First-principles data

formula	space group	system	functional	remark	result
Ta3B4	Immm, No. 71	-	vdW-DF-cx	-	density of states within about 0.4 eV of the Fermi energy 0.272 states/eV per atom
NbPdSi	Pnma	Ag substituting for Pd, 1 in 8	GGA-PBEsol	-	density of states within about 0.4 eV of the Fermi energy 0.552 states/eV per atom
TaWSe3Te	P3m1, No. 156	neutral Se-on-Ta antisite (next to 6 Se), simulation box of 36 atoms	r2SCAN meta-GGA	doubtful: the cells may differ in a second way, such as a distortion that only some of them made, so their differences needn't come from the stated change	density of states within about 0.4 eV of the Fermi energy 0.217 states/eV per atom
Y8Ge3SbTe4	R-3m	neutral Te-on-Ge antisite, 32-atom cell	TASK	-	density of states within about 0.4 eV of the Fermi energy 0.241 states/eV per atom
La8Sb2SeS5	Fmmm, No. 69	-	r2SCAN meta-GGA	-	density of states within about 0.4 eV of the Fermi energy 0.521 states/eV per atom; mixing energy relative to La4SbSe3 and La4SbS3 in the Pmmm structure 9.213 meV atom⁻¹
Cu9Zn2Ge	P4/mmm, No. 123	-	vdW-DF3-opt2	-	density of states within about 0.4 eV of the Fermi energy 0.292 states/eV per atom
ScPd	Pm-3m	-	r2SCAN meta-GGA	-	density of states within about 0.4 eV of the Fermi energy 0.636 states/eV per atom
B5N4As	Imm2	Cd substituting for B (next to 4 N), 1 in 25	r2SCAN meta-GGA	-	density of states within about 0.4 eV of the Fermi energy 0.034 states/eV per atom
Nb2Mn3Pt	R-3m, No. 166	neutral Pt-on-Nb antisite, simulation box of 24 atoms	r2SCAN meta-GGA	-	density of states within about 0.4 eV of the Fermi energy 0.964 states/eV per atom
Ag8Sn3	C2/m, No. 12	substitutional Sb impurity at the Sn site (next to 11 Ag and 1 Sn), 1-in-9 replacement	v2-sregTM	-	density of states within about 0.4 eV of the Fermi energy 0.314 states/eV per atom
MnAsSe4	-	substitutional Ti impurity at the Mn site in a sheet, 25% Ti-doped	r2SCAN meta-GGA	-	density of states within about 0.4 eV of the Fermi energy 0.288 states/eV per atom; spin polarization P close to the Fermi level 0.85 %; total magnetization of the cell 7.01 μB; maximum site-projected spin moment 3.137 μB
SrMg2Zn2In2	R-3m	neutral Zn vacancy, 49-atom cell	r2SCAN+SOC	-	density of states within about 0.4 eV of the Fermi energy 0.296 states/eV per atom
Hf4Rh3Zn	I4/mmm	Ir substituting for Rh (14-fold site), 1 in 12	r2SCAN+SOC	-	density of states within about 0.4 eV of the Fermi energy 0.606 states/eV per atom
SrPd2ZnGa	I-4m2	neutral Sr vacancy, 25-atom cell	r2SCAN+SOC	-	density of states within about 0.4 eV of the Fermi energy 0.402 states/eV per atom
Ru3IrNiAl5	P4mm, No. 99	substitutional Cu impurity at the Ni site, 1-in-4 replacement	r2SCAN meta-GGA	-	density of states within about 0.4 eV of the Fermi energy 0.439 states/eV per atom
Zr4O	Pm-3m, No. 221	-	GGA-PBEsol	-	density of states within about 0.4 eV of the Fermi energy 0.833 states/eV per atom